Computed values

Formula, Symmetry, Case, Theory, Remark, Result
MoP₂, #36, "r²SCAN meta-GGA geometry, axes labelled b, c, a from longest to shortest", PBEsol, -, "ρλ along the a axis at constant λ 40.9 ×10⁻¹⁶ Ω m²; ρ₀λ product along b (constant mean free path approximation) 85.9 ×10⁻¹⁶ Ω m²; product of bulk resistivity and electron mean free path for current along c, with constant mean free path 33.6 ×10⁻¹⁶ Ω m²; resistivity-mean free path product ρλ in the constant-λ approximation (from the orientationally averaged conductivity) 45.6 ×10⁻¹⁶ Ω m²"
isolated neutral Fe–Rh diatomic system, -, "zero of energy at infinitely separated atoms, lowest electronic state obtained", scalar-relativistic PBE0, not checked against measurements, interatomic potential at 2 Å -1.618 eV
a-InGaZnO₄, -, "Ga atom (neighbours O at 1.85, 1.85 and 1.86 Å; H at 1.63 Å; nearest metal Zn at 3.17 Å; 1.63 Å from the defect) at an O vacancy holding one H (charge +1; as H on metal; the missing O was bonded to 2 Ga and 1 Zn; nearest metals Ga at 1.8 Å, Zn at 2.0 Å, Ga at 2.8 Å, Zn at 3.2 Å and In at 3.3 Å)", r2SCAN ΔSCF, "not checked against measurements; a learned potential made the glass; without the cell's charged background, about 0.2 eV higher per unit of positive charge", Ga 2p binding energy relative to the average for gallium in the defect-free film 0.42 eV
InF₃(011̄2) surface, -, "reaction In(OCH3)2* + F* → In vacancy + InF(OCH3)2(g) at a top In atom (originally bonded to 6 F), periodic surface cell, 1.17 nm² in area", HSE06-D3(BJ)//r2SCAN+rVV10, not checked against measurements, desorption energy of the volatile etch product 5.16 eV
theta-Al₂O₃, -, "interstitial Na diffusion, path: the lowest for long-range travel along one line, charge +1", HSE06, not checked against measurements, migration energy ΔEm 0.34 eV
"free-standing TiO₂ in the rutile structure (P42/mnm, (101) slab, thickness = 6 cation layers)", -, "2×1 supercell, 7 H₂O adsorbed on each surface per 50 Å² cell", r2SCAN+rVV10, not checked against measurements; some molecules are loosely bound and turn easily; sensitive to the arrangement of H; the k-mesh can miss a band edge, electron affinity χ referenced to the bulk CBM on the side with the higher vacuum level 4.66 eV; Eea relative to the bulk conduction-band edge (face with the lower vacuum energy) 4.54 eV
clean AlN(101̄0), -, "N atom (bonded to 2 C and Si) of intact adsorbed SiH(NMe2)3, areal coverage of 1.08 per square nanometer", r2SCAN ΔSCF on r2SCAN+rVV10 geometries, "not checked against measurements; at best metastable, as a reacted form is lower", "N 1s binding energy shift with respect to N bound to 2 C and one Si in gaseous tris(dimethylamino)silane 1.41 eV; initial-state term of the nitrogen 1s core-level shift (CLS), taking nitrogen bonded to 2 C and Si in an isolated SiH[N(CH₃)₂]₃ molecule as zero 2.39 eV; final-state (screening) part of the N 1s shift (relative to N bonded to 2 C and Si in gaseous SiH(NMe2)3) -0.98 eV"
interstitial Cu atom in a-SiO₂ with an OH:Si ratio of 1:6, -, EF halfway between the valence and conduction band edges, r²SCAN, not checked against measurements; the glass is a bond-switching model, stable charge state q 1 e
SiO₂-on-silicon system with (110) substrate orientation, -, Si atom (bonded to 2 O at 1.64 to 1.68 Å and 2 Si at 2.35 to 2.37 Å; 2.4 Å from the defect's centre; 0.9 Å into the Si from the interface) at a Si vacancy (charge 0; 1.0 Å into the Si from the interface) in a stack, r2SCAN ΔSCF on HSE06 geometries, atoms' shifts narrowly missed their lab check; one small model of the interface; atoms move off their sites; the frozen core made Si's shifts 12% too large in test molecules, Si 2p binding energy shift with respect to the same atom without the defect 1.05 eV
reaction 12 Al(CH3)2Cl(g) + ScI3(g) → Al3Sc(s) + 6 Al(CH3)Cl2(g) + 3 AlI(g) + 18 CH3(g), -, -, rev-vdW-DF2, "this method missed its lab check, putting depositions too far uphill", electronic contribution to the reaction energy 36.93 eV; Gibbs free energy of reaction at 200 °C and 1 bar partial pressure of each gas 26.74 eV; Gibbs free energy of reaction at 300 °C and 1 bar partial pressure of each gas 24.96 eV; Gibbs free energy of reaction at 400 °C and 1 bar partial pressure of each gas 23.20 eV
gas-phase electron-impact dissociative ionization e + SiF₃(SH) → SiF₂(SH)⁺ + F + 2e, -, -, r2SCAN-D4//ωB97X-D3(BJ), not checked against measurements, minimum energy thermochemically required for the reaction at 0 K 14.71 eV
gas-phase dissociation InCl2(dmp) → InCl2 + dmp, -, dmp: 3-dimethylaminopropyl, PBE0-D3(BJ)//ωB97X-D3(BJ), not checked against measurements, bond cleavage energy at 0 K 3.39 eV